First-principles data

[HSE] yttrium hafnium nitride Y4HfN5 (I4/m), (110) facet, 21.3 Å film: theoretical band gap = 0.00 eV